Computed values

Si, complex formed by substitutional Au and substitutional B, charge 0, spin 1, about C1 symmetry, nucleus: Si with 4 Si at 2.35 to 2.36 Å, 6.81 Å from the atom with the most spin
functional: r2SCAN on HSE06 geometries
remark: the ground state is unsure
spin density integrated over the atom's Voronoi cell: 0.031 electrons